r2SCAN meta-GGA predicts that a neutral Mg vacancy (site 1 of 3) in Mg5Ag4Cu (space group P4/mmm) (40-atom cell, from the pure elements) has a formation energy E_f of 1.52 eV.

rev-vdW-DF2 gives a neutral Zr monovacancy (VZr) (site 1 of 2) in ordered Hf0.5Zr0.5SeTe (space group P3m1) (48 atoms per supercell, pure elements as reference) (remark: doubtful: it includes the strain energy of another functional's geometry) a formation energy E_f of 4.92 eV.

DFT-LDA predicts that a neutral As antisite on the Al site (AsAl) in In5AlAs6 (space group P-1) (48 atoms per supercell, pure elements as reference) (remark: doubtful: it includes the strain energy of another functional's geometry) has a formation energy E_f of 0.72 eV.

HSE06 hybrid DFT gives a neutral Se antisite on the Pb site (SePb) in PbCd3SSe3 (space group Pmm2) (32 atoms per supercell, pure elements as reference) a formation energy E_f of 1.32 eV.

r2SCAN meta-GGA predicts that a neutral Au antisite on the I site (AuI) in Sr4AuN2I (space group R-3m) (32 atoms per supercell, pure elements as reference) has a formation energy E_f of 2.55 eV.

r²SCAN+D3(BJ)-ATM predicts that a neutral Zr monovacancy (VZr) (site 1 of 3) in HfZr3NbN5 (space group R3m) (30 atoms per supercell, pure elements as reference) has a formation energy E_f of 2.27 eV.

DFT (PBEsol) gives a neutral Pt monovacancy (VPt) (next to 6 Au and 6 Pt) in Pt5Au4 (space group I4/mmm) (Pt-rich limit, 27-atom supercell) a formation energy E_f of 0.88 eV.

TPSS gives a neutral Pb-on-Po antisite in PbPo (space group Fm-3m) (32-atom cell, Po-rich) (remark: doubtful: it includes the strain energy of another functional's geometry) a formation energy E_f of 2.21 eV.

DFT (PBEsol) predicts that a neutral Pd monovacancy (VPd) (10-fold site) in a sheet of Pd5SnTe2 (32 atoms per supercell, pure elements as reference) has a formation energy E_f of 1.30 eV.

SevenNet-l3i5 (machine-learned potential) predicts that a neutral P monovacancy (VP) (site 1 of 2) in In6N2P3As (space group Cm) (36 atoms per supercell, pure elements as reference) has a formation energy E_f of 1.34 eV.

r2SCAN meta-GGA gives a neutral As antisite on the In site (AsIn) (site 3 of 6) in In6AlAs6Sb (space group R3m) (42 atoms per supercell, pure elements as reference) a formation energy E_f of 1.33 eV.

r²SCAN+rVV10 predicts that a neutral Te vacancy in Hf3S2SeTe3 (space group P31m) (27-atom cell, from the pure elements) has a formation energy E_f of 3.02 eV.

PET-MAD-S 1.6 (machine-learned potential) predicts that a neutral Sn antisite on the Ge site (SnGe) (site 2 of 3) in ordered Sn0.25Ge0.75S0.5Se0.5 (space group R3m) (32 atoms per supercell, pure elements as reference) (remark: doubtful: it relaxed to a cell whose proportions differ from the given one's by over 8%) has a formation energy E_f of -0.37 eV.

WC gives a neutral Al monovacancy (VAl) in Mg3PdGa2Al3 (space group P31m) (27 atoms per supercell, pure elements as reference) (remark: doubtful: it includes the strain energy of another functional's geometry) a formation energy E_f of 1.55 eV.

DFT (PBEsol) predicts that a neutral C monovacancy (VC) in ScMnFe2C (space group P4/mmm) (40 atoms per supercell, pure elements as reference) has a formation energy E_f of 2.24 eV.

r2SCAN meta-GGA gives a neutral Fr monovacancy (VFr) in Fr2TaSCl5 (space group I4mm) (36 atoms per supercell, pure elements as reference) a formation energy E_f of 5.44 eV.

r2SCAN meta-GGA predicts that a neutral Ge monovacancy (VGe) (site 1 of 3) in ordered Ge0.75Si0.25 (space group P21/m) (+2% biaxial epitaxial strain on (001), i.e. {10-10} of the hexagonal parent, 32-atom simulation cell, germanium-rich environment) (remark: doubtful: it includes the strain energy of another functional's geometry) has a formation energy E_f of 3.07 eV.

r2SCAN meta-GGA predicts that a neutral Cd monovacancy (VCd) (site 2 of 5) in Cd5ZnS3Se3 (space group Cm) (24 atoms per supercell, pure elements as reference) has a formation energy E_f of 3.89 eV.

DFT (PBEsol) gives a neutral Cu monovacancy (VCu) (site 1 of 2) in YPd6Cu6 (space group C2/m) (26 atoms per supercell, pure elements as reference) a formation energy E_f of 1.36 eV.

optPBE-vdW gives neutral interstitial F (F_{i}) in BeCu2GeTe4 (space group I-4) (40 atoms per supercell, pure elements as reference) (remark: doubtful: it includes the strain energy of another functional's geometry) a formation energy E_f of -2.74 eV.

DFT-LDA gives a neutral Ti monovacancy (VTi) (site 3 of 5) in ordered Zr0.25Ti1.75C (space group Pm) (36 atoms per supercell, pure elements as reference) (remark: doubtful: it includes the strain energy of another functional's geometry) a formation energy E_f of 4.88 eV.

r2SCAN meta-GGA predicts that a neutral N vacancy in Ba4SrB3N6 (space group Im-3m) (28-atom cell, from the pure elements) has a formation energy E_f of 4.04 eV.

r²SCAN+D3(BJ) gives a neutral S antisite on the Se site (S_{Se}) in MoVS3Se (space group Pmm2) (24 atoms per supercell, pure elements as reference) a formation energy E_f of -0.50 eV.

r2SCAN meta-GGA predicts that a neutral As antisite on the In site (AsIn) (next to 1 As and 3 P) in ordered InP0.5As0.5 (space group Pca21) (32 atoms per supercell, pure elements as reference) has a formation energy E_f of 1.42 eV.

r2SCAN meta-GGA predicts that a neutral Te monovacancy (VTe) in Zn3S2Te (space group Imm2) (30 atoms per supercell, pure elements as reference) has a formation energy E_f of 2.72 eV.

r2SCAN meta-GGA gives a neutral Te vacancy (site 3 of 5) in Mg4CdTe5 (space group R3m) (30-atom cell, from the pure elements) a formation energy E_f of 4.17 eV.

DFT-LDA predicts that neutral interstitial H (H_{i}) in potassium tantalum oxide (space group Pm-3m) (40 atoms per supercell, pure elements as reference) (remark: doubtful: it includes the strain energy of another functional's geometry) has a formation energy E_f of 0.69 eV.

DFT (PBEsol) gives a neutral Ti vacancy (site 2 of 3) in MgTi5Ni6 (space group C2/m) (24-atom cell, from the pure elements) a formation energy E_f of 1.98 eV.

DFT-LDA predicts that a neutral Zn monovacancy (VZn) (site 1 of 7) in Zn7S5SeTe (space group R3m) (42 atoms per supercell, pure elements as reference) (remark: doubtful: it includes the strain energy of another functional's geometry) has a formation energy E_f of 3.28 eV.

MACE-MPA-0 (machine-learned potential) gives a neutral native Se interstitial (Se_{i}) in MnCr2Se4 (space group P-1) (28 atoms per supercell, pure elements as reference) (remark: doubtful) a formation energy E_f of 2.28 eV.

r2SCAN meta-GGA gives a neutral Cu antisite on the Sn site (CuSn) in CuSnBiSe3 (space group P21/m) (24 atoms per supercell, pure elements as reference) a formation energy E_f of 1.10 eV.

PET-OMat-S (machine-learned potential) gives a neutral Al-on-Mn antisite in MnCo2Al3 (space group P4/mmm) (24-atom cell, from the pure elements) a formation energy E_f of 0.87 eV.